Simulation summary

Rb4PtPdC4 [P-3m1]
functional: PET-OMat-S (machine-learned potential)
remark: without LO-TO splitting
highest optical phonon frequency at Γ: 1801 cm^-1